Formula & Space group & Case & Theory & Remark & Result \\
\hline
MoSi2 & I4/mmm & dissolved V, rich limits set by the pure elements or spontaneous vacancies, ignoring other compounds & DFT (r2SCAN) & not checked against measurements; may not be converged with the cell's size; this route is in doubt & equilibrium activation energy for diffusion by the interstitial mechanism, relative to its most stable site (Mo-rich limit) 6.59 eV; equilibrium activation energy for diffusion by the interstitial mechanism, relative to its most stable site (Si-rich limit) 8.00 eV \\
niobium(III) nitride (NbN) & P-6m2 & Ag replacing N, element-rich limits at μ$_{i}$ = μ$_{i}$(pure element) or where a vacancy formation energy reaches zero, other compounds neglected & PBEsol on r2SCAN geometries & not checked against measurements & Ag impurity formation energy in the Nb-rich limit, referenced to bulk Ag 8.80 eV; Ag impurity formation energy in the N-rich limit, referenced to bulk Ag 11.46 eV \\
the reaction Al(C2H5)2(EtCp)* → Al(C2H5)(EtCp)* + C2H5* on Al/Ru-terminated RuAl(110) & - & - & rev-vdW-DF2 & - & breaking Al-C bond distance at the TS 2.50 Å; TS imaginary mode frequency with a frozen slab (absolute value) 109 cm-1; net Bader charge on the adsorbate in the activated complex -0.26 e; ZPE correction to the forward barrier 0.04 eV \\
clean W(110) & - & surface W atom (bonded to H and 10 W, and to Si of the adsorbate; 0.1 Å above the adsorbate-free surface's top heavy atom; one of 3 alike) beside reacted SiH2 (split into Si (on W) and 2 × H (on W)), at a coverage of 0.88/nm² & r2SCAN+rVV10 & other products may be lower & W–H bond length 2.05 Å; d$_{min}$(W–W) 2.74 Å; longest W-W bond distance 3.20 Å; tungsten–silicon bond distance to the adsorbate 2.70 Å \\